Computed values

rock-salt MgO, substitutional Pt on the Mg site (Pt_{Mg}), charge 0, spin 1, about Oh symmetry, nucleus: O with 5 Mg at 2.02 to 2.12 Å and 1 Pt at 2.23 Å, 2.23 Å from the atom with the most spin, mean of 6 alike / r2SCAN on HSE06 geometries / quadrupole coupling eQVzz/h of ¹⁷O -2.93 MHz / net spin on the atom (in its Voronoi cell) 0.107 electrons
alpha-Al2O3, substitutional Nb on the Al site (Nb_{Al}), charge +1, spin 1/2, about C1 symmetry, nucleus: O with 3 Al at 1.86 to 1.99 Å and 1 Nb at 2.01 Å, 2.01 Å from the atom with the most spin / r2SCAN on HSE06 geometries (remark: the sign means little, as η is near 1) / quadrupole coupling eQVzz/h of ¹⁷O 2.50 MHz
monoclinic HfO2 (P21/c), Sc on Hf's site next to interstitial Li, charge +1, spin 1/2, about C1 symmetry, nucleus: O with 3 Hf at 2.03 to 2.18 Å, 2.79 Å from the atom with the most spin / DD-PBE0 on HSE06 geometries (remark: the sign means little, as η is near 1) / quadrupole coupling eQVzz/h of ¹⁷O 1.27 MHz
monoclinic ZrO2, defect pair of substitutional Ta on the Zr site and a H interstitial defect (Ta_{Zr}–H_{i}), charge -1, spin 1/2, about C1 symmetry, nucleus: O with 2 Zr at 2.03 to 2.16 Å and 1 Ta at 2.07 Å, 2.07 Å from the atom with the most spin / r2SCAN on HSE06 geometries / quadrupole coupling eQVzz/h of ¹⁷O -1.08 MHz / net spin on the atom (in its Voronoi cell) 0.033 electrons